First-principles data

RPBE predicts that a (001) film of KO4Cl (~7 Å thick) has an ionization potential (IP) of 7.35 eV. HSE predicts that a (100)-oriented surface of GeSc2Te4 in I-4m2, no. 119 (film thickness 8.9 Å) has an E_vac − E_CBM of 3.89 eV. GGA-PBE predicts that VTaO4 in I-4m2, no. 119 has a magnetic moment of 0.33 Bohr magnetons per atom. r²SCAN predicts that a N atom occupying a C lattice site (next to 6 Nb) in TiNbAlC in P-3m1, no. 164 (with 12.5% nitrogen) has a D(E) averaged from about 0.4 eV below to about 0.4 eV above EF of 0.329 states/eV per atom.